First-principles data

Compound  System  Functional  Remark  Result
Si(100)-(2×1) surface with one OH and one H per dimer and all OH groups aligned on one side of the row  reaction O-H* + Hf(MeCp)2Me(OMe) → O-Hf(MeCp)2Me* + MeOH (Hf(MeCp)2Me(OMe) = methoxo(methyl)bis(methylcyclopentadienyl)hafnium), supercell area 1.18 nm², p_gas = 10 Pa  transition-state theory on rev-vdW-DF2//r2SCAN+rVV10  not checked against measurements  Arrhenius activation energy for desorption of the gaseous product at 250 °C 0.57 eV; log10 k in s⁻¹ for the product desorption step at 250 °C 11.6
bare (110) face of tungsten  reaction Ru(EtCp)2 → C14H17Ru* + H* (by C-H scission; Ru(EtCp)2 = bis(ethylcyclopentadienyl)ruthenium) at a full inhibitor layer of butanethiol (bound by BuSH → C4H9S* + ½ H2; 6.1 per nm²), supercell area 1.48 nm², p_gas = 10 Pa  transition-state theory on r2SCAN+rVV10  not checked against measurements; from a constrained structure, not a true saddle; with estimated vibrations  Arrhenius activation energy of the surface reaction starting from the adsorbed state at 250 °C 5.56 eV; log10 of the prefactor of the reaction from the adsorbed state in s⁻¹ at 250 °C 12.6; lg(k/s⁻¹) for the reaction starting from the adsorbed state, 250 °C -40.9; base-10 logarithm of the reactive sticking coefficient, 250 °C -55.9
pristine TiN(100)  Mo(CO)6 adsorbed on a full inhibitor layer of 1,2,4-triazole (bound by triazole → C2H2N3* + ½ H2; 5.6 per nm²), less one molecule per cell,, supercell area 1.78 nm², p_gas = 10 Pa  transition-state theory on rev-vdW-DF2//r2SCAN+rVV10  not checked against measurements; with estimated vibrations  log10 of the equilibrium fractional coverage by the intact molecule at 250 °C, ignoring reactions -7.0
hydroxylated monoclinic HfO2(-111), with 2.3 terminal OH and 2.3 bridging OH per nm²  reaction Ru(tmm)(CO)3 → RuC7H6O3* (in which the surface's O-H bond parts; Ru(tmm)(CO)3 = tricarbonyl(trimethylenemethane)ruthenium), 1.31 nm² cell  rev-vdW-DF2//r2SCAN+rVV10  r2SCAN+rVV10 missed its lab check on barriers  E_a from the adsorbed state 0.67 eV; transition-state energy relative to the separated reactants 0.00 eV
bare Ru(0001)  dicobalt hexacarbonyl tert-butylacetylene adsorbed on a full inhibitor layer of aniline (bound by aniline → C6H6N* + ½ H2; 1.9 per nm²), less one molecule per cell,, 1.57 nm² cell  r2SCAN+rVV10  -  nearest-neighbor distance from the molecule's C to surface Ru 2.06 Å; height of the precursor Co atom above the topmost heavy atom of the undisturbed layer 0.1 Å; q_Bader of the adsorbed molecule -2.63 e
amorphous SiO2 with 4.1 OH per nm²  reaction [C7H5O2]* + HfCl4 → Cl* + [C7H5O2]HfCl3 at a full inhibitor layer of benzoic acid (bound by PhCOOH + OH* → C7H5O2* + H2O; 3.4 per nm²), 1.45 nm² cell, gas at 10 Pa  transition-state theory on HSE06-D3(BJ)//r2SCAN+rVV10  not checked against measurements; an unconfirmed saddle; one patch of a glass that a learned potential made; the slab has a lower form; with estimated vibrations  Arrhenius activation energy of the surface reaction starting from the adsorbed state at 250 °C 1.32 eV; lg(k/s⁻¹) for the reaction starting from the adsorbed state, 250 °C 0.4; log10 of the backward rate constant (s⁻¹) at 250 °C 5.6; base-10 logarithm of the reactive sticking coefficient, 250 °C -7.4
bare Cu(111)  reaction HfCp(OMe)3 → Hf(OMe)3* + C5H5* (HfCp(OMe)3 = (cyclopentadienyl)trimethoxohafnium) at a full inhibitor layer of butanethiol (bound by BuSH → C4H9S* + ½ H2; 6.1 per nm²), 1.48 nm² cell, gas at 10 Pa  transition-state theory on optB88-vdW//r2SCAN+rVV10  not checked against measurements; a structure isn't fully relaxed; a surface atom is drawn up, over an unknown barrier; from a constrained structure, not a true saddle; its electronic state is in doubt; with estimated vibrations  lg(k/s⁻¹) for the reaction starting from the adsorbed state, 250 °C -26.8